First-principles data

Calculations on the MgScCu2Ga2 (11-20) surface (P-3m1) (6.4 Å film) with PBEsol yield a work function φ of 4.38 eV.
Calculations on a neutral phosphorus vacancy (site 1 of 3) in ordered GaP0.625Sb0.375 (R3) (32-atom cell, from the pure elements) with PBEsol yield a formation enthalpy of 1.30 eV.
With EV93, we obtain for the Y4AgAl3 (110) surface (P4/mmm) (10.0 Å film) a work function φ of 2.94 eV.
With PBEsol, we obtain for a neutral gallium vacancy in a sheet of GaBNP (32-atom cell) a vertical distance between the top and bottom atoms of 3.985 Å and a maximum atomic displacement in the host lattice of 0.700 Å.
Calculations on the WAs2 (010) surface (C2/m) (8.2 Å film) with LDA yield an average DOS within approximately ±0.2 eV of the Fermi level of 0.544 states/eV per atom.
Calculations on a neutral zinc antisite on the germanium site in Cu2ZnGeS2Te2 (Fmm2) (32-atom cell, from the pure elements) with PET-OMAD-S (machine-learned potential) yield a formation enthalpy of -0.66 eV.
Calculations on the (10-11) surface of karelianite (V2O3) (4.0 Å film) with HISS (remark: doubtful) yield an ionization potential of 6.19 eV.
Calculations on a neutral fluorine vacancy (next to 1 Cr and 1 Ni) in Na2NiCrF7 (Imma) (44-atom cell) with DD-RSH-CAM (remark: not the ground state) yield a calculated largest energy gap near the Fermi level of 5.709 eV, a calculated gap between the highest occupied and lowest unoccupied levels of 5.709 eV, a cell spin magnetic moment of 19 Bohr magnetons and a maximum site-projected spin moment of 3.014 Bohr magnetons.